Calculated properties

crystal  system  theory  result
biaxially strained (−1.5%) clean Si(001)-(2×1)  reaction Al (adatom) + Si (top layer) → Al (top layer) + Si (adatom) (incorporation of an adatom), 2.29 nm² cell  r²SCAN+rVV10  mean length of the Al atom's bonds to the host (as an adatom) 2.56 Å; mean length of the Al atom's bonds to the host (in the top layer) 2.44 Å
GaAs (111)B (clean, 2x2 reconstruction)  neutral Al atom on Ga's site, 1.66 nm² cell  r²SCAN+rVV10  mean length of the Al atom's bonds to the host (in the second atomic layer) 2.48 Å; mean length of the Al atom's bonds to the host (in the fourth atomic layer) 2.46 Å; mean length of the Al atom's bonds to the host (in the sixth atomic layer) 2.45 Å
clean Ge(001)-2×1  neutral Al atom on Ge's site, 1.28 nm² cell  r²SCAN+rVV10  mean length of the Al atom's bonds to the host (in the top atomic layer) 2.45 Å; mean length of the Al atom's bonds to the host (in the second atomic layer) 2.48 Å; mean length of the Al atom's bonds to the host (in the third atomic layer (between the dimer rows)) 2.49 Å; mean length of the Al atom's bonds to the host (in the third atomic layer (under a dimer row)) 2.71 Å; mean length of the Al atom's bonds to the host (in the fourth atomic layer (between the dimer rows)) 2.47 Å; mean length of the Al atom's bonds to the host (in the fourth atomic layer (under a dimer row)) 2.46 Å